First-principles data

| Compound | Space group | Method | Calculated min. direct gap [eV] |
|---|---|---|---|
| K2SeBr6 | Fm-3m | HSE06@PBE | 2.987 |